{"formula": "tetragonal Fe9B2As4", "sg": "I-42m", "xc": "r²SCAN", "cell volume per atom [Å³/atom]": 11.9}
{"formula": "tetragonal Cs2BaF4", "sg": "I4/mmm", "xc": "r²SCAN", "cell volume per atom [Å³/atom]": 27.2}